| formula | symmetry | system | method | remark | result |
|---|---|---|---|---|---|
| α-cristobalite SiO2(101) with 4.9 single silanols per nm² | - | band of the Si-O stretch of OH bonded to Si (mixed with the motion of the slab's own bonds; the lower in wavenumber of 2 such; one mode per cell) at the reacting site after the step O-SiMe3* + ZrCl4 → O-ZrCl3* + SiMe3Cl (earlier: SiMe3(NMe2) binds at O-H and loses NMe2 as HNMe2), 1.6 nm² cell | rev-vdW-DF2 | such values missed their lab check in r2SCAN+rVV10; the product may have lower forms | ω_harm 904 1/cm |
| monoclinic HfO2 | P21/c | Ti on Hf's site next to Zr on Hf's site, charge -1, spin 1/2, about C1 symmetry, nucleus: Hf with 7 O at 2.07 to 2.26 Å, 3.41 Å from the atom with the most spin | r²SCAN on HSE06 geometries | - | spin-up minus spin-down electron count in the atom's Voronoi cell 0.004 electrons |